Computed values

unsupported (100) nanosheet comprising 8 cationic layers of t-HfO2 (P42/nmc), orientation given for a 3.6 × 3.6 × 5.2 Å bulk cell, 2×1 slab cell, adsorbate-free
functional: r²SCAN+rVV10
remark: not checked against measurements; the film left that phase as it relaxed, and what it became depends on the search
excess stress per surface in the direction of the 10.31 Å cell edge (positive values tensile): -7.73 N/m
excess in-plane normal force per unit width per face perpendicular to the 10.31 Å cell edge (positive in tension): 10.79 N/m
absolute excess shear stress per surface along the 10.31 Å lattice vector: 0.04 N/m